Calculated properties

crystal	space group	case	functional	remark	result
clean Pd(111)	-	C atom (bonded to H and 2 C, and to 2 Pd of the surface) of intact adsorbed Ru(EtCp)2, adsorbed at a surface density of 0.95 × 10¹⁴ per cm²	r2SCAN on r2SCAN+rVV10 geometries	partly dissociated, with a bond stretched by over 18%	Bader charge of C (ground state) -0.16 e; Bader charge of C (with the core hole, counting its charge) -1.13 e; adsorbate's gain of Bader electrons with the core hole (which overstates the charge transfer) 0.91
splitting of CHCHCH* into co-products C2H2* and CH* on the (0001) face of cobalt	-	-	r2SCAN+rVV10//rev-vdW-DF2	not checked against measurements	reaction energy (each species adsorbed separately) -0.07 eV
ferroelectric LiTaO3	R3c	interstitial As, with the pure elements as reservoirs	r2SCAN with HSE06 band edges	a lower state may be missing; an unsure finite-size correction; the guest may have taken a host atom's site; not checked against measurements	formation energy with Fermi level in mid gap 1.10 eV; most stable charge with Fermi level in mid gap 5 e
intermetallic AuAl2	#225	Ru_Al	r²SCAN	-	Bader charge of Ru -0.17 e; magnetic moment of Ru 0.36 μB; relaxation volume -0.8 Å³; shortest Ru-Au distance 2.66 Å; shortest Ru-Al distance 2.95 Å
Ru	#194	atomic sulfur adsorbed on the (0001) surface, (01-19) vicinal without reconstruction, alternating A/B step sequence (B: close-packed, triangular microfacet), mean L_terrace = 10.5 Å, step-bound S in an fcc hollow, Ru neighbours: 1 terrace, 2 step edge, linear density 1 S/8.1 Å of step	PBEsol	-	height above the unrelaxed step edge 1.67 Å; offset from the unrelaxed step edge towards the lower terrace -0.77 Å; shortest S-Ru distance 2.31 Å
B1-phase Al0.67Sc0.33N with Mg occupying 8.33% and Si occupying 8.33% of cation sites	-	zero stress, one Al24Sc16Si4Mg4N48 special quasirandom structure (SQS)	r2SCAN+rVV10	not checked against measurements	lattice constant a 4.222 Å
RuSi (ruthenium silicide)	#221	vacancy-mediated migration of Ca, substitutional on the Ru site, paired with V_Ru	RPBE on r2SCAN geometries	not checked against measurements; may not be converged with the cell's size	solute-vacancy binding energy (positive if they attract) 0.38 eV
amorphous In-Ga-Zn-O (In:Ga:Zn = 3:1:1)	-	O atom (bonded to 4 In; 2.41 Å from the defect) at an O vacancy with one H 3.4 Å away (charge -1; as H on metal; the missing O was bonded to 2 In, 1 Ga and 1 Zn; the metals nearest to the vacant site are In at 1.9 Å, In at 1.9 Å, In at 2.5 Å, Zn at 2.5 Å and Ga at 3.3 Å)	HSE06 on r2SCAN geometries	such values missed their lab check; a learned potential made the glass; metals trap two of the electrons, and in HSE06 such forms are almost never as stable as charge +1	quadrupole coupling C_Q of ¹⁷O 1.70 MHz
AlClF2_ads → AlClF_ads + F_ads on aluminum-terminated Ni2Al3(10-11)	-	-	harmonic transition-state theory on RPBE//rev-vdW-DF2	-	log10 of the forward rate constant in s⁻¹ (200 °C) 8.4; log10 of the forward rate constant in s⁻¹ (300 °C) 9.2; log10 of the forward rate constant in s⁻¹ (400 °C) 9.8; log10 of the backward rate constant in s⁻¹ (300 °C, per site at unit coverages) 10.9; log10 of the reaction probability per collision from the gas (300 °C) 0.0
bare tetragonal SrTiO3(001), TiO2-ended	-	ordered monolayer of the phosphonic acid C6H7O3P (R-PO(OH)2 → RPO3H* + H*, R = phenyl, H* on a surface anion)	rev-vdW-DF2	not checked against measurements; a small difference, which magnifies errors; at one density or more, not every molecule is bonded to the surface; at one density or more, protons moved, so the layer isn't quite the equation's product	reaction energy per added molecule (on going from 3.30 to 4.95 per nm², negative if favourable) -1.3 eV
silicon-rich amorphous SiN:H containing 13 at.% hydrogen (modeled as Si52N56H16)	-	reaction Si-N + HCl → Si-Cl + H-N of one molecule with one Si-N bond, at one 1.73 Å bond picked as typical, with the attacked Si bonded to 1 H, 2 N and 1 Si, and the leaving N to 3 Si at angles of 108° and 127° to the bond, at the transition state	r2SCAN+rVV10	the glass is a bond-switching model; the highest of 2 saddles; the attacked bond doesn't fully break; a higher saddle may lie on the way	distance from the attacked Si to the leaving N 1.98 Å; distance from the attacked Si to the molecule's Cl 2.42 Å; distance from the molecule's Cl to the transferred H 2.02 Å; distance from the leaving N to the transferred H 1.04 Å
c-BAs	-	Si_B–V_B pair, lowest-energy configuration for each charge state	HSE06	not checked against measurements	change in formation energy at a hydrostatic volume change of -1.5% (charge -1, Fermi level at the valence band top) 144 meV; change in formation energy at a hydrostatic volume change of +1.5% (charge -1, Fermi level at the valence band top) -149 meV; change in formation energy at -2% biaxial strain in the (001) plane in the most favourable orientation (charge -1, Fermi level at the valence band top) 55 meV; change in formation energy at +2% biaxial strain in the (001) plane in the most favourable orientation (charge -1, Fermi level at the valence band top) -620 meV; change in formation energy at -1% strain under uniaxial stress along [110] in the most favourable orientation (charge -1, Fermi level at the valence band top) -84 meV; change in formation energy at +1% strain under uniaxial stress along [110] in the most favourable orientation (charge -1, Fermi level at the valence band top) -166 meV